r2SCAN meta-GGA gives Pd diffusion along the coincidence interface of Cu(111) with Ru(0001) (coincidence lattice with 13:12 surface cells, θ = 16.1°, ε(Ru) = -2.7%, -2.7%) (remark: this method missed its lab check; an idealized interface) an energy of the substitutional Pd above the most stable state of Pd there of 0.00 eV and an energy of the pair of substitutional Pd and a vacancy on Cu sites above the most stable state of Pd there of 0.82 eV.